Calculated properties

r2SCAN+rVV10 gives one CO molecule in amorphous SiO2 of ordinary density, built by bond switching (at one cell's lowest site, centred 3.03 Å from the nearest atom of the undisturbed glass, closest contact O to O 2.96 Å) (remark: not checked against measurements; the glass is a bond-switching model) a solution energy (from the free gas, negative if bound) of -0.31 eV and a zero-point correction to the solution energy of 0.03 eV.
RPBE on r2SCAN geometries predicts that a Co substitutional on Ti in TiSi2 in Fddd, No. 70 (remark: not checked against measurements) has a solution energy (against bulk Co and bulk Ti) of 1.70 eV.
PBEsol on r2SCAN geometries gives an Ag substitutional on Ti in Ti2N in P4_2/mnm, No. 136 (rich limits set by the pure elements or spontaneous vacancies, ignoring other compounds) (remark: not checked against measurements) a solution energy (Ti-rich, Ag from bulk Ag) of 4.17 eV and a solution energy (N-rich, Ag from bulk Ag) of 1.97 eV.
r²SCAN predicts that a single In impurity atom in H-free SiOC glass with 9% C (charge 0, mean over cells' lowest sites) (remark: not checked against measurements; the glass is a bond-switching model; charge or spin leaves the guest in some cells) has a solution energy (against bulk In) of 1.55 eV and a solution energy (against a free In atom) of -0.84 eV.